Task: estimate the r2SCAN result for Zr$_{2}$AuZn$_{2}$ [No. 12].
Answer: free-carrier plasma energy without interband screening 3.12 eV, minimum unscreened ħω_p over polarizations 2.61 eV, lowest plasmon energy ħω_pl 14.53 eV, plasmonic figure of merit −ε′/ε″ at 633 nm 0.25, solar absorptance of an opaque sample 41 % and visible transmittance T$_{vis}$ at a film thickness of 10 nm 28 %

Task: estimate the r2SCAN result for Ni7SbAs2 [I4/mmm].
Answer: Sb-site V$_{zz}$ -3.16 ×10²¹ V/m², Sb quadrupolar asymmetry parameter η$_{Q}$ 0.00, magnitude of the Sb quadrupole coupling constant 41.5 MHz, highest nuclear quadrupole resonance frequency of antimony 12.5 MHz, As-site V$_{zz}$ 3.29 ×10²¹ V/m² and As quadrupolar asymmetry parameter η$_{Q}$ 0.00

Task: estimate the r²SCAN+rVV10 result for SnClF [No. 62].
Answer: F-site V$_{zz}$ -6.68 ×10²¹ V/m² and F quadrupolar asymmetry parameter η$_{Q}$ 0.22

Q: What does r2SCAN give for HfRhGe$_{2}$ [No. 55]?
A: The electron occupation of the 5d subshell per hafnium atom is 3.2, the mean energy of the filled hafnium 5d states measured from the Fermi level is -2.94 eV, the electron occupation of the 4d subshell per rhodium atom is 8.3, the mean energy of the filled rhodium 4d states measured from the Fermi level is -3.36 eV, the electron occupation of the 4s subshell per germanium atom is 1.3 and the mean energy of the filled germanium 4s states measured from the Fermi level is -9.44 eV.

Task: estimate the r2SCAN result for MgZrZn4 [P6/mmm].
Answer: density of states at the Fermi energy 0.30 per eV per atom

Q: What does r²SCAN+rVV10 give for C$_{14}$H$_{10}$O$_{4}$Sn [No. 2]?
A: The density-of-states mass of conduction electrons is 4.6 m_e, the effective density of states in the conduction band at 300 K is 2.5e+20 cm^-3, the energy separation to the next conduction band is 0.02 eV, the hole effective mass m$_{p}$* is 6.8 m_e, the valence band DOS mass is 7.8 m_e and the effective density of states for holes at T = 300 K is 5.5e+20 cm^-3.

Q: What does r2SCAN give for La$_{2}$Pt$_{5}$Si [No. 44]?
A: The volume per atom is 21.4 Å3/atom.

Q: What does r²SCAN shifted to the HSE06 gap give for CePN$_{3}$ [No. 63]?
A: The n (E ∥ a, λ = 589 nm) is 2.78, the refractive index along the b axis at 589 nm is 2.84 and the n$_{c}$(589 nm) is 2.93.